Formula; Symmetry; Case; Theory; Remark; Result
ZnRb6As2Te; R-3m, #166; (0001) surface plane; band alignment in G0W0 (on r²SCAN's bands); -; "ionization energy (G0W0) 3.32 eV; one-shot GW electron affinity at the most stable facet 1.29 eV"
NiTaB2; Cmcm, #63; (131) surface plane; DFT (r2SCAN); -; work function 4.77 eV
Ru2Pb2O7 pyrochlore; -; -; DFT (r2SCAN); -; "largest atomic magnetic moment 0.95 Bohr magnetons; magnetisation μ_0M 0.00 T; absolute value of the spin polarization at E_F 0.00 %; energy of the lowest non-ferromagnetic order relative to the ferromagnetic state -17 meV per magnetic atom"
beta-VTeO4; P21/c, #14; -; hybrid DFT (HSE06); -; calculated E_gap 3.49 eV
MoSb2S; P21/m, #11; (001) surface plane; DFT (r2SCAN); perhaps lowered by a distortion; surface formation energy 0.45 J/m^2
cadmium hafnate; R-3, #148; -; hybrid DFT (HSE06); -; atomic volume 13.2 Å^3/atom
Sr4Zr2GeSiO12; R-3; (10-11) surface; DFT (r2SCAN); -; surface formation energy 1.30 J/m^2
MoWSeS3; Pnma, #62; -; hybrid DFT (HSE06); -; "calculated minimum direct band gap 2.03 eV; calculated E_gap with SO coupling 1.65 eV"
Li6Rh4Pt8Ge3Si3; C2/m; -; r²SCAN+rVV10; -; "theoretical density 12.44 g/cm^3; decomposition energy (negative if stable) 23 meV atom⁻¹; cohesive energy per atom 5.22 eV atom⁻¹; Fermi-level density of states 0.21 per eV per atom"
Ni2In2Ge; P-3m1; (0001) surface, no spin; DFT (r2SCAN); -; surface formation energy 0.84 J/m^2
HfBa4O6; R-3c, #167; -; DFT (r2SCAN); -; "average surface energy of the equilibrium crystal shape 0.74 J/m^2; percentage of total facet area from the dominant form in the equilibrium morphology 41 %; particle flatness (Wulff model) 1; elongation of the Wulff shape 1.36; sphericity of the Wulff shape 0.94; formation energy ΔE_f for a 5 nm crystallite -3.015 eV atom⁻¹"
AlZnHgCuTe4; Pc, #7; (110) surface plane; r²SCAN+rVV10; -; surface formation energy 0.35 J/m^2
Zn9Ge8Ta2O30; R-3, #148; -; DFT (r2SCAN); -; atomic volume 10.2 Å^3/atom
Ir2Si; Pnma, #62; -; DFT (r2SCAN); -; K_0 303 GPa
Sn16Cu15I; R-3m, #166; -; r²SCAN+rVV10; -; "average surface energy of the equilibrium crystal shape 0.62 J/m^2; percentage of total facet area from the dominant form in the equilibrium morphology 59 %; particle flatness (Wulff model) 2.58; elongation of the Wulff shape 1; formation energy ΔE_f for a 5 nm crystallite 0.113 eV atom⁻¹"
Bi4Ti3La; Fmmm, #69; -; r²SCAN+rVV10; -; calculated E_gap 0.00 eV